{"compound": "clean Ru(0001)", "system": "C atom (in C3NiO3; bonded to O and Ni) of the adsorbed product of the step Ni(CO)4 → Ni(CO)3* + CO*, coverage = 0.99/nm2", "method": "PBEsol ΔSCF on r²SCAN+rVV10 geometries", "remark": "its lab check passed, but had no case like this; the product may have lower forms", "C 1s BE (vs. EF, one-point calibration to experiment) [eV]": 285.82}